Simulation summary

r2SCAN+U predicts that cubic Fr2KPuBr6 (Fm-3m) has a formation energy of -2.03 eV/atom.

r2SCAN+U+rVV10 gives triclinic BaSn2VCl8 (P-1) a formation energy of -1.66 eV/atom.

r2SCAN+U predicts that monoclinic Ag2ZnFeO4 (P2/m) has a formation energy of -1.02 eV/atom.

DFT (r2SCAN) gives monoclinic Mn2Ru5 (C2/c) a formation energy of -0.01 eV/atom.

r2SCAN+rVV10 gives Rb2HgNpBr6 (R-3) a formation energy of -1.60 eV/atom.

DFT (r2SCAN) gives orthorhombic Ca2Ag5Zn4 (Fmmm) a formation energy of -0.17 eV/atom.

r2SCAN+rVV10 predicts that tetragonal Mg2AuAlSe4 (I-42m) has a formation energy of -0.99 eV/atom.

DFT (r2SCAN) predicts that K3P6N11 (P4132) has a formation energy of -0.77 eV/atom.